First-principles data

Calculations on AuTlS<sub>2</sub> in P2<sub>1</sub>/c, monoclinic with r2SCAN+rVV10 yield a density of 7.95 g/cm³ and a cohesive energy of 3.30 eV/atom.

With r2SCAN+U, we obtain for brownmillerite-type Co<sub>2</sub>La<sub>2</sub>O<sub>5</sub> a density of 6.34 g/cm³ and an energy above competing phases of 24 meV/atom.

Calculations on Zr4GeSb2 in I4/mcm with PBE yield a density of 7.06 g/cm³, an energy above competing phases of 106 meV/atom, a cohesive energy of 5.53 eV/atom and a states at Fermi level of 0.87 per eV per atom.

Calculations on Ir<sub>2</sub>Ru<sub>3</sub>Sc<sub>8</sub> in Pm-3m, cubic with PBE yield a density of 6.67 g/cm³, an energy above competing phases of 69 meV/atom, a cohesive energy of 5.79 eV/atom and a states at Fermi level of 0.32 per eV per atom.